Calculated properties

Task: estimate the DFT (r2SCAN) result for Sr7W4O19 in C2/m.
Answer: hydrostatic pressure coefficient of the energy gap 12.3 meV/GPa, calculated bandgap volume deformation potential αV -1.40 eV, calculated hydrostatic deformation potential of the lowest direct gap (dE/d ln V) -0.90 eV and bulk modulus B 113 GPa

Q: What does r²SCAN+rVV10 give for BaGa2Se4 in Cccm?
A: The hydrostatic pressure coefficient of the energy gap is -31.4 meV/GPa, the calculated bandgap volume deformation potential αV is 0.99 eV, the calculated hydrostatic deformation potential of the lowest direct gap (dE/d ln V) is 0.75 eV and the bulk modulus B is 31.6 GPa.

Q: What does r²SCAN+rVV10 give for tetragonal BiOBr in P4/nmm?
A: The hydrostatic pressure coefficient of the energy gap is -45.7 meV/GPa, the calculated bandgap volume deformation potential αV is 1.42 eV and the bulk modulus B is 31.1 GPa.

Task: estimate the DFT (r2SCAN) result for AgMgPO4 in I-4.
Answer: hydrostatic pressure coefficient of the energy gap -3.5 meV/GPa, calculated bandgap volume deformation potential αV 0.26 eV, calculated hydrostatic deformation potential of the lowest direct gap (dE/d ln V) -0.30 eV and bulk modulus B 74.5 GPa

Task: estimate the r²SCAN+U result for Sr3TiVO7 in I4mm.
Answer: hydrostatic pressure coefficient of the energy gap -15.5 meV/GPa, calculated bandgap volume deformation potential αV 2.33 eV, calculated hydrostatic deformation potential of the lowest direct gap (dE/d ln V) 2.38 eV, logarithmic volume derivative of the magnetic moment 0.55 and bulk modulus B 150 GPa

Q: What does DFT (r2SCAN) give for LiDyW2O8 in P2/c (remark: 4f levels left out)?
A: The hydrostatic pressure coefficient of the energy gap is 1.2 meV/GPa, the calculated bandgap volume deformation potential αV is -0.09 eV, the calculated hydrostatic deformation potential of the lowest direct gap (dE/d ln V) is 0.13 eV and the bulk modulus B is 80.1 GPa.

Task: estimate the r²SCAN+rVV10 result for C10H18O3 in P-1.
Answer: hydrostatic pressure coefficient of the energy gap 17.1 meV/GPa, calculated bandgap volume deformation potential αV -0.21 eV, calculated hydrostatic deformation potential of the lowest direct gap (dE/d ln V) -0.17 eV and bulk modulus B 12.4 GPa

Q: What does DFT (r2SCAN) give for K(H3PO4)(H2PO4) in P2_1/c?
A: The hydrostatic pressure coefficient of the energy gap is 180 meV/GPa, the calculated bandgap volume deformation potential αV is -3.23 eV and the bulk modulus B is 17.9 GPa.

Q: What does r²SCAN+rVV10 give for Cs2GeSe3 in C2/m?
A: The hydrostatic pressure coefficient of the energy gap is 20.8 meV/GPa, the calculated bandgap volume deformation potential αV is -0.30 eV, the calculated hydrostatic deformation potential of the lowest direct gap (dE/d ln V) is -0.73 eV and the bulk modulus B is 14.7 GPa.

Q: What does DFT (r2SCAN) give for Mg3N2 in Ia-3?
A: The hydrostatic pressure coefficient of the energy gap is 42.3 meV/GPa, the calculated bandgap volume deformation potential αV is -5.04 eV, the calculated hydrostatic deformation potential of the lowest direct gap (dE/d ln V) is -5.08 eV and the bulk modulus B is 119 GPa.

Task: estimate the r²SCAN+rVV10 result for C6H11Cd2Cl5N2O3 in P-1.
Answer: hydrostatic pressure coefficient of the energy gap 60.3 meV/GPa, calculated bandgap volume deformation potential αV -1.02 eV, calculated hydrostatic deformation potential of the lowest direct gap (dE/d ln V) -1.01 eV and bulk modulus B 17.0 GPa

Q: What does DFT (r2SCAN) give for Bi6Ti3TeO18 in P1?
A: The hydrostatic pressure coefficient of the energy gap is 3.1 meV/GPa, the calculated bandgap volume deformation potential αV is -0.24 eV, the calculated hydrostatic deformation potential of the lowest direct gap (dE/d ln V) is 0.79 eV and the bulk modulus B is 77.7 GPa.

Task: estimate the DFT (r2SCAN) result for Bi3In5S12 in C2/m.
Answer: hydrostatic pressure coefficient of the energy gap -7.7 meV/GPa, calculated bandgap volume deformation potential αV 0.34 eV and bulk modulus B 43.7 GPa

Q: What does r²SCAN+rVV10 give for Y-CsSnI3?
A: The hydrostatic pressure coefficient of the energy gap is -36.2 meV/GPa, the calculated bandgap volume deformation potential αV is 0.58 eV, the calculated hydrostatic deformation potential of the lowest direct gap (dE/d ln V) is 0.84 eV and the bulk modulus B is 16.1 GPa.

Task: estimate the DFT (r2SCAN) result for Ag2SeF6 in P4_2/mnm.
Answer: hydrostatic pressure coefficient of the energy gap -33.6 meV/GPa, calculated bandgap volume deformation potential αV 1.65 eV and bulk modulus B 49.2 GPa

Q: What does DFT (r2SCAN) give for La(SO4)Cl in P2_1/c?
A: The hydrostatic pressure coefficient of the energy gap is 54.6 meV/GPa, the calculated bandgap volume deformation potential αV is -2.80 eV, the calculated hydrostatic deformation potential of the lowest direct gap (dE/d ln V) is -3.18 eV and the bulk modulus B is 51.3 GPa.

Q: What does DFT (r2SCAN) give for CoAuS2 in P6_3/mmc?
A: The hydrostatic pressure coefficient of the energy gap is -11.4 meV/GPa, the calculated bandgap volume deformation potential αV is 1.25 eV, the calculated hydrostatic deformation potential of the lowest direct gap (dE/d ln V) is 0.32 eV and the bulk modulus B is 109 GPa.

Q: What does r²SCAN+rVV10 give for RbThSe2F in P2_1/m?
A: The hydrostatic pressure coefficient of the energy gap is -52.2 meV/GPa, the calculated bandgap volume deformation potential αV is 1.26 eV, the calculated hydrostatic deformation potential of the lowest direct gap (dE/d ln V) is 0.89 eV and the bulk modulus B is 24.2 GPa.

Q: What does DFT (r2SCAN) give for AgTiO(AsO4) in C2/c?
A: The hydrostatic pressure coefficient of the energy gap is -25.9 meV/GPa, the calculated bandgap volume deformation potential αV is 2.68 eV, the calculated hydrostatic deformation potential of the lowest direct gap (dE/d ln V) is 2.04 eV and the bulk modulus B is 103 GPa.

Task: estimate the r²SCAN+U result for Ba3CoSn2O9 in P-3m1.
Answer: hydrostatic pressure coefficient of the energy gap 10.1 meV/GPa, calculated bandgap volume deformation potential αV -1.56 eV, calculated hydrostatic deformation potential of the lowest direct gap (dE/d ln V) -1.49 eV, logarithmic volume derivative of the magnetic moment -0.02 and bulk modulus B 154 GPa

Task: estimate the r²SCAN+rVV10 result for YInSe3 in R3m.
Answer: hydrostatic pressure coefficient of the energy gap 114 meV/GPa, calculated bandgap volume deformation potential αV -4.02 eV, calculated hydrostatic deformation potential of the lowest direct gap (dE/d ln V) -4.02 eV and bulk modulus B 35.4 GPa

Task: estimate the r²SCAN+rVV10 result for CaGeSe2 in Pmn2_1.
Answer: hydrostatic pressure coefficient of the energy gap -51.6 meV/GPa, calculated bandgap volume deformation potential αV 2.53 eV, calculated hydrostatic deformation potential of the lowest direct gap (dE/d ln V) 2.51 eV and bulk modulus B 48.9 GPa

Q: What does r²SCAN+rVV10 give for Sn4SiS6 in Cc?
A: The hydrostatic pressure coefficient of the energy gap is -94.4 meV/GPa, the calculated bandgap volume deformation potential αV is 2.21 eV, the calculated hydrostatic deformation potential of the lowest direct gap (dE/d ln V) is 4.17 eV and the bulk modulus B is 23.4 GPa.

Task: estimate the DFT (r2SCAN) result for BaMnS3 in Pnma.
Answer: hydrostatic pressure coefficient of the energy gap -50.3 meV/GPa, calculated bandgap volume deformation potential αV 2.26 eV, calculated hydrostatic deformation potential of the lowest direct gap (dE/d ln V) 2.26 eV, logarithmic volume derivative of the magnetic moment 0.37 and bulk modulus B 44.9 GPa